formula	symmetry	system	theory	remark	result
PdAg	Pmmn	lattice fixed to that of AuAg	PBEsol	-	D(E) averaged from about 0.2 eV below to about 0.2 eV above E$_F$ 0.643 states/eV per atom; mean magnitude of the group velocity on the Fermi surface 3.564 10⁵ m/s
Mn2FeGa	F-43m	-	LDA	doubtful	D(E) averaged from about 0.2 eV below to about 0.2 eV above E$_F$ 1.282 states/eV per atom; mean magnitude of the group velocity on the Fermi surface 1.269 10⁵ m/s; spin polarization around the Fermi energy 74.31 %; largest atomic spin magnetic moment 1.993 Bohr magnetons
YAu	P6$_3$/mmc	-	HSE06	-	D(E) averaged from about 0.2 eV below to about 0.2 eV above E$_F$ 0.570 states/eV per atom
TiRuW$_2$N$_4$	Amm2	-	PBEsol	-	D(E) averaged from about 0.2 eV below to about 0.2 eV above E$_F$ 0.461 states/eV per atom